{"compound": "GaN", "space_group": "P63mc, #186", "system": "wurtzite structure, in shear on (10-11) along [-12-10], other stresses relaxed", "method": "RPBE", "remark": "not checked against measurements", "engineering shear strain γm corresponding to the stress maximum [%]": 31.5}
{"compound": "C", "space_group": "Fd-3m, #227", "system": "in shear on (110) along [001], other stresses relaxed", "method": "PBEsol", "remark": "not checked against measurements", "engineering shear strain γm corresponding to the stress maximum [%]": 21}
{"compound": "NiSi", "space_group": "Pnma, #62", "system": "MnP-type structure, axes b < a < c, in shear on (100) along [010], other stresses relaxed", "method": "RPBE", "remark": "not checked against measurements; the structure may change to another form before the highest stress; not well converged with the k-mesh, so an early peak may not be real", "engineering shear strain γm corresponding to the stress maximum [%]": 15.8}
{"compound": "Ir", "space_group": "Fm-3m, #225", "system": "in shear on (111) along [1-10], other stresses relaxed", "method": "r2SCAN", "remark": "not checked against measurements; in r2SCAN an instability sets in before the peak", "engineering shear strain γm corresponding to the stress maximum [%]": 14}
{"compound": "Pd", "space_group": "Fm-3m, #225", "system": "in shear on (111) along [11-2], other stresses relaxed", "method": "RPBE", "remark": "not checked against measurements", "engineering shear strain γm corresponding to the stress maximum [%]": 19}
{"compound": "NbLiO3", "space_group": "R3c, #161", "system": "LiNbO3-type structure, in shear on (0001) along [1-100], other stresses relaxed", "method": "PBEsol", "remark": "not checked against measurements", "engineering shear strain γm corresponding to the stress maximum [%]": 14}
{"compound": "WC", "space_group": "P-6m2, #187", "system": "WC-type structure, in shear on (10-10) along [-12-10], other stresses relaxed", "method": "PBEsol", "remark": "not checked against measurements", "engineering shear strain γm corresponding to the stress maximum [%]": 28}
{"compound": "Fe", "space_group": "Im-3m, #229", "system": "in shear on (110) along [1-10], other stresses relaxed", "method": "RPBE", "remark": "not checked against measurements; functionals differ widely for this metal", "engineering shear strain γm corresponding to the stress maximum [%]": 15.8}
{"compound": "W", "space_group": "Im-3m", "system": "in shear on (110) along [001], other stresses relaxed", "method": "RPBE", "remark": "not checked against measurements", "engineering shear strain γm corresponding to the stress maximum [%]": 31.5}
{"compound": "BAs", "space_group": "F-43m, #216", "system": "in shear on (111) along [11-2], other stresses relaxed", "method": "RPBE", "remark": "not checked against measurements; another distortion may set in much earlier", "engineering shear strain γm corresponding to the stress maximum [%]": 42}
{"compound": "AlRu", "space_group": "Pm-3m, #221", "system": "in shear on (110) along [1-11], other stresses relaxed", "method": "PBEsol", "remark": "not checked against measurements; in r2SCAN an instability sets in before the peak", "engineering shear strain γm corresponding to the stress maximum [%]": 24.5}
{"compound": "Ge", "space_group": "Fd-3m, #227", "system": "in shear on (111) along [-1-12], other stresses relaxed", "method": "RPBE", "remark": "not checked against measurements; in r2SCAN an instability sets in before the peak", "engineering shear strain γm corresponding to the stress maximum [%]": 24.5}
{"compound": "Ru", "space_group": "P63/mmc, #194", "system": "in shear on (10-10) along [-12-10], other stresses relaxed", "method": "PBEsol", "remark": "not checked against measurements; in r2SCAN an instability sets in before the peak", "engineering shear strain γm corresponding to the stress maximum [%]": 17.5}
{"compound": "AlAs", "space_group": "F-43m, #216", "system": "in shear on (111) along [1-10], other stresses relaxed", "method": "r2SCAN", "remark": "not checked against measurements", "engineering shear strain γm corresponding to the stress maximum [%]": 35}
{"compound": "Cu", "space_group": "Fm-3m, #225", "system": "in shear on (110) along [001], other stresses relaxed", "method": "PBEsol", "remark": "not checked against measurements; in r2SCAN an instability sets in before the peak", "engineering shear strain γm corresponding to the stress maximum [%]": 28}
{"compound": "Si3N4", "space_group": "P63/m, #176", "system": "β-Si3N4-type structure, in shear on (10-10) along [-12-10], other stresses relaxed", "method": "r2SCAN", "remark": "not checked against measurements; the crystal gives way abruptly", "engineering shear strain γm corresponding to the stress maximum [%]": 26.7}
{"compound": "Al2O3", "space_group": "R-3c, #167", "system": "corundum-type structure, in shear on (01-12) along [0-111], other stresses relaxed", "method": "RPBE", "remark": "not checked against measurements", "engineering shear strain γm corresponding to the stress maximum [%]": 15.8}
{"compound": "Mo", "space_group": "Im-3m, #229", "system": "in shear on (123) along [-1-11], other stresses relaxed", "method": "RPBE", "remark": "not checked against measurements", "engineering shear strain γm corresponding to the stress maximum [%]": 17.5}
{"compound": "MgO", "space_group": "Fm-3m", "system": "in shear on (111) along [1-10], other stresses relaxed", "method": "PBEsol", "remark": "not checked against measurements; in r2SCAN an instability sets in before the peak", "engineering shear strain γm corresponding to the stress maximum [%]": 28}
{"compound": "Si", "space_group": "Fd-3m, #227", "system": "in shear on (001) along [100], other stresses relaxed", "method": "r2SCAN", "remark": "not checked against measurements; in r2SCAN an instability sets in before the peak", "engineering shear strain γm corresponding to the stress maximum [%]": 25.6}
{"compound": "Nb", "space_group": "Im-3m", "system": "in shear on (001) along [100], other stresses relaxed", "method": "RPBE", "remark": "not checked against measurements; the crystal gives way abruptly", "engineering shear strain γm corresponding to the stress maximum [%]": 29.8}
{"compound": "Ta", "space_group": "Im-3m, #229", "system": "in shear on (112) along [-1-11], other stresses relaxed", "method": "r2SCAN", "remark": "not checked against measurements; in r2SCAN an instability sets in before the peak", "engineering shear strain γm corresponding to the stress maximum [%]": 19.1}
{"compound": "MoSi2", "space_group": "I4/mmm", "system": "C11b structure, in shear on (110) along [1-11], other stresses relaxed", "method": "r2SCAN", "remark": "not checked against measurements", "engineering shear strain γm corresponding to the stress maximum [%]": 24.5}
{"compound": "TiSi2", "space_group": "Fddd, #70", "system": "C54 structure, axes b < a < c, in shear on (011) along [01-1], other stresses relaxed", "method": "PBEsol", "remark": "not checked against measurements; in r2SCAN an instability sets in before the peak", "engineering shear strain γm corresponding to the stress maximum [%]": 24.5}